With r2SCAN, we obtain for W on the Ta site (site 2 of 2) in ZrTa4C5 in I4/mmm, No. 139 (site fraction 1/20) a unit cell dimension a of 3.186 Å, a lattice parameter c of 22.50 Å, a doped-site bond distance d_avg, averaged over the 6 nearest neighbours of 2.249 Å and an atomic volume change ΔΩ/Ω_0 of -0.199 %. With PET-MAD-S 1.6 (machine-learned potential), we obtain for RuRh4Al5 in P4/mmm, No. 123 a lowest zone-center optical phonon frequency (negative if imaginary) of 78.98 cm⁻¹.